{"compound": "zincblende silicon carbide", "system": "N interstitial, overall spin moment 1 μB when the defect charge is +2, 0 μB when it is +1", "method": "HSE", "remark": "the spin is unsure; such energies were too low in their lab check", "vertical PL energy, conduction band electron captured by the defect at q = +2 [eV]": 1.28, "E_opt (vertical), hole photoionization to the valence band from charge +2 [eV]": 0.95}